DFT results

Crystal, Space group, System, Theory, Remark, Result
Sc2AsS, R-3m, (10-14) surface, r2SCAN, -, surface energy 0.66 J/m2
Si24TeSe47, "P1, #1", -, rev-vdW-DF2, -, volume 27.9 Å³/atom
Sr5Bi2O2, P4/mmm, -, r2SCAN+rVV10, -, bulk modulus 48 GPa
zinc-blende gallium antimonide (110) surface, -, -, r2SCAN, "on (110), next to Ga and Sb", barrier to splitting gaseous H2 in r2SCAN 1.045 eV; energy of H2's fragments side by side in r2SCAN 0.11 eV; transition-state energy for splitting H2 in r2SCAN 1.05 eV
Au2SrO4, "I4_1/a, #88", -, r2SCAN, -, formation energy -1.24 eV/atom
Fe4Ni5Zn, C2/m, -, r2SCAN, -, bulk modulus 179 GPa
AlCuP2S6, "P2_1/c, #14", -, "r2SCAN, without spin-orbit coupling, over all directions", -, mean electron effective mass 0.49 m_e
pilsenite (Bi4Te3), -, -, r2SCAN+rVV10, -, energy of the cheapest swap of two unlike atoms 0.04 eV
Co7Zr4Ge6, "Im-3m, #229", -, r2SCAN, -, calculated band gap 0.00 eV
GaAg2BSe4, "I-4, #82", -, HSE06, -, bulk modulus in HSE06 64 GPa; shear modulus in HSE06 21 GPa; Young's modulus in HSE06 57 GPa
ordered Mg0.75Zn0.25Te, "P-43m, #215", -, DD-r2SCANH with spin-orbit coupling, -, calculated band gap 3.08 eV
Ga5Ag2Mg4 (10-1) surface, "P2/m, #10", -, r2SCAN, -, surface energy 0.77 J/m2